Crystal & Case & Method & Remark & Segregation energy from the eighth atomic layer to the third atomic layer (negative if favourable) [eV] \\
\hline
H-covered diamond (111) surface & neutral S atom on C's site, 0.88 nm² cell & HSE06-D3(BJ)//r²SCAN+rVV10 & r2SCAN+rVV10 missed its lab check; a carrier lies partly on the slab's underside; its electronic state is in doubt; the dopant has lost some of that site's bonds & -1.82 \\